Calculated properties

Fluorine at the oxygen position in Cu2O (space group P42/nnm, No. 134) (under +1.2% of biaxial strain in the (001) plane, 25% F) was studied in DFT (PBEsol), where its average distance from the impurity site to the 4 nearest atoms equals 2.268 Å.

Gallium at the silicon position (site 1 of 7) in ordered Sn0.125Si0.875 (space group Cm, No. 8) (3.57% Ga) was studied in DFT (PBEsol) (remark: doubtful), where its average distance from the impurity site to the 4 nearest atoms equals 2.466 Å.

Within DFT (PBEsol), gallium at the silicon position (next to 1 Ge and 3 Si) in ordered Si0.5Ge0.5 (space group R3m, No. 160) (under +0.5% of biaxial strain in the (0001) plane ({111} on the underlying cubic axes), 1 in 16) (remark: doubtful) is found to have an average distance from the impurity site to the 4 nearest atoms of 2.402 Å.

Within DFT (PBEsol), gallium at the silicon position in SrAl2Si2 (space group P-3m1, No. 164) (1 in 12) (remark: doubtful) is found to have an average distance from the impurity site to the 4 nearest atoms of 2.569 Å.

Bismuth at the sulfur position (site 3 of 5) in ordered Hg0.2Zn0.8S (space group Cm, No. 8) (1 in 15) was studied in DFT (PBEsol), where its average distance from the impurity site to the 4 nearest atoms equals 2.809 Å and its atomic volume change ΔΩ/Ω0 equals 2.420 %.

Within DFT (r2SCAN), S substituting for Sb in ZnSnSb2 (space group I-42d) (1 in 16) is found to have an average distance from the impurity site to the 4 nearest atoms of 2.584 Å and an atomic volume change ΔΩ/Ω0 of -1.025 %.

Within DFT (PBEsol), gold at the cadmium position (next to 1 S and 3 Se) in ordered CdS0.5Se0.25Te0.25 (space group P3m1, No. 156) (1 in 16) (remark: doubtful) is found to have an average distance from the impurity site to the 4 nearest atoms of 2.549 Å.

Lead at the gallium position in GaBSb2 (space group P3m1, No. 156) (25% Pb) was studied in DFT (PBEsol), where its average distance from the impurity site to the 4 nearest atoms equals 3.000 Å and its atomic volume change ΔΩ/Ω0 equals -0.539 %.